Compound & Symmetry & Case & Functional & Remark & Surface formation energy [J m⁻²] \\
\hline
Pt₅PdGe₂Si & Amm2 & (0 1 0)-oriented surface, 17.1 Å slab & hybrid DFT (HSE06) & doubtful: it includes the strain energy of another functional's geometry & 1.5 \\
Sc6PtCu5 & Cmmm & (010) surface, 13.6 Å film & rMS-RPBEl & doubtful: it includes the strain energy of another functional's geometry & 1.3 \\
MnPd₃Al₄ & P4/mmm & (1 1 0)-oriented surface, 4.2 Å slab & r²SCAN+SOC & doubtful: it includes the strain energy of another functional's geometry & 1.3 \\
Co₂NiAg & I4/mmm & (1 0 0)-oriented surface, 3.6 Å slab & DFT-PBEsol & - & 1.7 \\
Ba₂Au₂Sn & Immm & (0 1 0)-oriented surface, 9.6 Å slab & hybrid DFT (HSE06) & doubtful: it includes the strain energy of another functional's geometry & 0.4 \\
RbNa₂TaSe₄ & I-42m & (1 0 0)-oriented surface, 7.5 Å slab & r²SCAN+D3(BJ) & - & 0.3 \\
TaCo₃ & P6₃/mmc & (0001)-oriented surface, 8.2 Å slab & DFT (r2SCAN) & - & 2.4 \\
D03 Ta3W & Fm-3m & (110) surface, 6.9 Å film & optB88-vdW & doubtful: it includes the strain energy of another functional's geometry & 2.8 \\
Cd2SPo & I-42d & (110) surface, 8.9 Å film & PET-MAD-S 1.6 (machine-learned potential) & - & 0.3 \\
Pt2AgCu4 & R3m & (11-20) surface, 5.4 Å film & PET-MAD-S 1.6 (machine-learned potential) & - & 1.8 \\
TaMoN & Cm & (010) surface, 5.9 Å film & DFT (r2SCAN) & doubtful: the cells may differ in a second way, such as a distortion that only some of them made, so their differences needn't come from the stated change & 2.7 \\
Pt₂AuZn₆ & C2/m & (0 1 0)-oriented surface, 7.6 Å slab & DFT (r2SCAN) & - & 1.3 \\
Ta₂Ru & I4/mmm & (0 0 1)-oriented surface, 14.5 Å slab & vdW-DF2 & doubtful: it includes the strain energy of another functional's geometry & 3.0 \\
Sr₂NiCuP₂ & P-6m2 & (11-20)-oriented surface, 9.9 Å slab & AM05 & doubtful: it includes the strain energy of another functional's geometry & 1.2 \\
Mg₄RhNi & P4/mmm & (1 1 0)-oriented surface, 6.6 Å slab & HSEsol & doubtful: it includes the strain energy of another functional's geometry & 1.4 \\
La₂CuSi & R3m & (11-20)-oriented surface, 8.4 Å slab & PET-OMAD-S (machine-learned potential) & - & 1.0 \\